DFT results

Task: estimate the r2SCAN result for tetragonal Ga2Al4P3Sb3 (P-4m2, no. 115) (-2.4% isotropic strain within the (001) plane).
Answer: mh* (harmonic average over directions) 0.218 m0, strain energy Es 10.54 meV per atom and direction-averaged in-plane stress σip (positive for tension) -2.923 GPa

Task: estimate the PET-OMat-S (machine-learned potential) result for tetragonal neptunium silicide NpSi3 (P4/mmm, no. 123) (+0.8% isotropic strain within the (001) plane).
Answer: V/N 16.2 Å^3/atom

Q: What does HSE06 give for B20 CrGe (P213) (at 9 GPa) (remark: doubtful)?
A: The V/N is 13.2 Å^3/atom.

Q: What does r2SCAN give for orthorhombic rubidium mercury scandium telluride RbHg2ScTe4 (I222, no. 23) ([010]–[100] shear strain: +2.25%)?
A: The mh* (harmonic average over directions) is 1.506 m0, the strain energy Es is 0.696 meV per atom and the shearing stress is 0.248 GPa.

Task: estimate the LDA+U result for tetragonal gadolinium copper oxide Gd2CuO4 (I4/mmm, no. 139).
Answer: net spin moment 2.00 μB/atom

Task: estimate the PBEsol result for tetragonal intermetallic Hf2MoCo6Al3 (P4/mmm, no. 123) ((001) biaxial strain, ε∥ = +3.6%, ε⊥ = 0).
Answer: electronic DOS in a window of about ±0.4 eV centered on the Fermi energy 0.670 states/eV per atom, DOS spin polarization near EF 7.99 %, maximum site-projected spin moment 1.240 μB and direction-averaged in-plane stress σip (positive for tension) 12.51 GPa

Q: What does GW (G0W0 from HSE06) give for Hf2ZrTiO8 (C2/m) (+1.5% biaxial strain in the (001) plane)?
A: The computed minimum direct band gap is 4.604 eV.

Task: estimate the rMS-RPBEl result for orthorhombic cerium iron germanide Ce2FeGe4 (Amm2, no. 38) (remark: doubtful).
Answer: electronic DOS in a window of about ±0.2 eV centered on the Fermi energy 1.152 states/eV per atom, DOS spin polarization near EF -28.31 % and maximum site-projected spin moment 1.481 μB

Task: estimate the PBEsol+D3(BJ)-ATM result for cubic SrGeCl6 (Fm-3m, no. 225).
Answer: static εr 8.4

Q: What does rVV10 give for CSe2 (P42/mnm) (at 6 GPa)?
A: The computed minimum direct band gap is 1.203 eV.

Task: estimate the PBEsol result for NdPd2Sn2 (I4/mmm) (on the lattice of NdPd2Ge2).
Answer: mean NN distance 2.641 angstrom and mean bond length between the Sn site and its 5 nearest neighbours 2.496 angstrom

Task: estimate the PBEsol result for Y2CoNi4Si3 (P-4m2) (at 2 GPa).
Answer: lattice constant a 3.876 angstrom, unit-cell edge length c 9.442 angstrom, ρ 6.507 g/cc, mean NN distance 2.417 angstrom, min. Si–1NN distance 2.272 angstrom and largest Si–ligand distance in the first coordination shell 2.295 angstrom